Calculated properties

monoclinic Cd4ZnSTe2Se2 (C2); Stillinger-Weber (force field); transverse speed of sound in a polycrystal 2.216 km/s; elastic Debye temperature 240.9 K
WCo4Al (P-3m1); DFT-PBEsol; transverse speed of sound in a polycrystal 3.075 km/s; elastic Debye temperature 454.6 K
tetragonal LiMg3W2Pd18 (I4mm); MACE-MPA-0 (machine-learned potential); transverse speed of sound in a polycrystal 2.383 km/s; elastic Debye temperature 318.3 K
monoclinic CaAlGeO4F (C2/c); DFT-PBEsol; transverse speed of sound in a polycrystal 3.836 km/s; elastic Debye temperature 565.1 K